Computed values

Formula & Symmetry & Method & Remark & Result \\
\hline
BiSiBO$_5$ & P3$_1$ & HSE06 hybrid DFT & - & theoretical smallest direct gap 5.43 eV \\
PdCo$_7$Fe$_8$ & Pm-3m & r2SCAN meta-GGA & - & bulk modulus 194 GPa \\
Co$_4$KTe$_4$ & Amm2 & r2SCAN meta-GGA & - & theoretical smallest direct gap 0.43 eV \\
Ti$_2$Zr$_2$LaBa$_3$N$_8$ & Pm & r2SCAN+rVV10 & - & magnetic moment 0.00 μB/atom \\
Te$_2$SO$_7$ & Pmn2$_1$ & r2SCAN+D4 & without LO-TO splitting & highest Γ-point phonon frequency 1181 1/cm \\
SnCaS$_3$ & Pnma & HSE06+D3 & - & volume 20.4 Å3/atom \\
Ba$_2$C$_{12}$HF & P-6m2 & DFT (PBEsol) & - & line resistivity at 8 nm linewidth and 300 K (square cross-section) 13.8 μΩ cm \\
Zn$_4$MgO$_5$ & I4/m & r2SCAN, averaged at 300 K, over all directions & - & mean hole effective mass m$_h$* 1.28 m0 \\
NF$_3$ & I-43d & r2SCAN+rVV10 & - & ρ$_{calc}$ 2.09 g/cm³; E$_{compound}$ − E$_{competing}$ phases 9 meV/atom; cohesive energy 2.43 eV/atom \\
NbAl$_3$Li$_4$O$_8$ & P3m1 & r2SCAN meta-GGA & - & ρ$_{calc}$ 4.02 g/cm³; E$_{compound}$ − E$_{competing}$ phases 81 meV/atom; cohesive energy 5.69 eV/atom \\
HfLu$_4$Ge$_2$O$_{12}$ & C2/m & HSE06 hybrid DFT & - & theoretical band gap 5.97 eV \\
Bi2O3F & Amm2 & r2SCAN+rVV10 & - & bulk modulus 119 GPa \\